First-principles data

SevenNet-l3i5 (machine-learned potential) gives a neutral O interstitial in Li6PO5Br (space group F-43m) (52-atom cell, from the pure elements) an energy of formation of 2.97 eV.
DFT-PBEsol predicts that the (010) surface of MgTiAu4 (space group Cmmm) (17.2 Å film) has a mean density of states in a window of roughly ±0.2 eV centred on E_F of 0.559 states/eV per atom.
BEEF-vdW gives the Rh3Cu(11-20) surface (space group R-3m) (8.0 Å film) a mean density of states in a window of roughly ±0.2 eV centred on E_F of 1.445 states/eV per atom.
DFT-HSE06 predicts that a Zn dopant on a Li site (Zn_Li) in Li3SrTa4O12 (space group Im-3) (1 in 6) has a mean density of states in a window of roughly ±0.4 eV centred on E_F of 0.150 states/eV per atom.
HSE12s predicts that the ordered YGa0.2Al0.8(110) surface (space group P4/mmm) (7.5 Å film) has a computed electronic band gap of 0.00 eV.
DFT-HSE06 predicts that the FePd3Au(001) surface (space group C2/c) (4.5 Å film) has a computed electronic band gap of 0.00 eV.
BEEF-vdW predicts that a (110) film of Zr4FeAg (about 9 Å thick, with Hf for the outermost Zr) has a work function Φ of 3.49 eV.
HISS gives Cd5HgSSe5 (space group R3) a computed widest DOS gap near the Fermi level E_F of 1.728 eV and a computed energy of the lowest unoccupied state relative to the highest occupied state of 1.728 eV.